Simulation summary

amorphous Ga-Zn oxide (Ga:Zn = 2:1), H atom (neighbours Ga at 1.68 Å (which has 3 O), Ga at 1.73 Å (3 O); nearest O at 2.69 and 2.82 Å) at an O vacancy holding one H (charge +1; as H on metal; the missing O was bonded to 3 Ga; nearest metals Ga at 1.6 Å, Ga at 2.2 Å, Ga at 2.7 Å, Zn at 3.2 Å and Ga at 3.5 Å)
functional: r²SCAN
remark: such values missed their lab check, which had only other elements; a learned potential made the glass
²H quadrupole coupling constant C_Q: 0.062 MHz
asymmetry η_Q of the quadrupole coupling tensor: 0.58